Simulation summary

| formula | symmetry | method | result |
|---|---|---|---|
| LaZr8 | I4/mmm | r2SCAN meta-GGA | Vzz(La) -2.55 ×10²¹ V/m²; EFG asymmetry parameter η at the La site 0.00; abs(CQ) for La 12.7 MHz; maximum lanthanum nuclear quadrupole resonance (NQR) frequency 2.72 MHz |
| RaLaAlO4 | P212121 | r2SCAN meta-GGA | Vzz(Ra) 18.7 ×10²¹ V/m²; EFG asymmetry parameter η at the Ra site 0.77; Vzz(La) 12.1 ×10²¹ V/m²; EFG asymmetry parameter η at the La site 0.62; abs(CQ) for La 60.2 MHz; maximum lanthanum nuclear quadrupole resonance (NQR) frequency 12.4 MHz |
| CaMnNiAs2 | I-4m2 | r2SCAN meta-GGA | Vzz(As) 8.51 ×10²¹ V/m²; EFG asymmetry parameter η at the As site 0.97; abs(CQ) for As 64.0 MHz; maximum arsenic nuclear quadrupole resonance (NQR) frequency 36.7 MHz |
| SrAgAuZn | R3m, No. 160 | r2SCAN meta-GGA | Vzz(Sr) -4.44 ×10²¹ V/m²; EFG asymmetry parameter η at the Sr site 0.00; abs(CQ) for Sr 32.7 MHz; maximum strontium nuclear quadrupole resonance (NQR) frequency 5.45 MHz; Vzz(Ag) 10.4 ×10²¹ V/m²; EFG asymmetry parameter η at the Ag site 0.00 |
| Tl₃Y₂BiS₆ | C2/m, No. 12 | r2SCAN+rVV10 | Vzz(Y) 1.64 ×10²¹ V/m²; EFG asymmetry parameter η at the Y site 0.00; Vzz(Bi) -4.59 ×10²¹ V/m²; EFG asymmetry parameter η at the Bi site 0.09; abs(CQ) for Bi 46.9 MHz; maximum bismuth nuclear quadrupole resonance (NQR) frequency 7.81 MHz |
| K₂PbF₄ | Pbam, No. 55 | r2SCAN meta-GGA | Vzz(K) 1.51 ×10²¹ V/m²; EFG asymmetry parameter η at the K site 0.51; abs(CQ) for K 2.20 MHz; maximum potassium nuclear quadrupole resonance (NQR) frequency 1.14 MHz; Vzz(Pb) 15.5 ×10²¹ V/m²; EFG asymmetry parameter η at the Pb site 0.55 |
| SrGa₄S₇ | Pmn2₁, No. 31 | r2SCAN meta-GGA | Vzz(Sr) -2.77 ×10²¹ V/m²; EFG asymmetry parameter η at the Sr site 0.18; abs(CQ) for Sr 20.4 MHz; maximum strontium nuclear quadrupole resonance (NQR) frequency 3.39 MHz |
| LaCu9Si4 | I4/mcm | r2SCAN meta-GGA | Vzz(La) -1.15 ×10²¹ V/m²; EFG asymmetry parameter η at the La site 0.00; abs(CQ) for La 5.71 MHz; maximum lanthanum nuclear quadrupole resonance (NQR) frequency 1.22 MHz; Vzz(Si) 1.61 ×10²¹ V/m²; EFG asymmetry parameter η at the Si site 0.71 |